DFT-r2SCAN gives Hf₂TiSiC₄ (space group P3m1) a hole mass (harmonic mean over directions) of 3.030 m_e.
TASK gives ZnGa₂SiAs₄ (space group I4̄2m) a hole mass (harmonic mean over directions) of 0.231 m_e.